DFT results

Q: What does DFT-r2SCAN give for Ag₂ThF₆ [Immm, orthorhombic]?
A: The occupation n_4d per Ag atom is 10, the band center ε_4d − E_VBM of occupied Ag states is -0.58 eV, the occupation n_6d per Th atom is 1.1, the band center ε_6d − E_VBM of occupied Th states is -5.02 eV, the occupation n_5f per Th atom is 0.6 and the band center ε_5f − E_VBM of occupied Th states is -3.99 eV.

Task: estimate the r2SCAN+rVV10 result for Cs₂Ce₂PuS₆ [C2/m, monoclinic].
Answer: transport spin polarization 100 %

Task: estimate the r2SCAN+U result for Ba₂Cu₂RhO₆ [C2/m, monoclinic].
Answer: energy separation between the spin-up and spin-down valence band maxima 0.34 eV and conduction band edge splitting ΔE_c between spin channels 1.23 eV

Q: What does DFT-r2SCAN give for Y₄CPSe₂ [P2/m, monoclinic]?
A: The ħω_p (intraband, unscreened) is 3.58 eV, the smallest eigenvalue of the unscreened plasma frequency tensor is 3.21 eV, the lowest-energy plasmon is 1.23 eV, the transparency window width above the plasmon energy is 0.32 eV, the solar absorptance of an opaque sample is 66 % and the daylight transmittance of a 10 nm film is 51 %.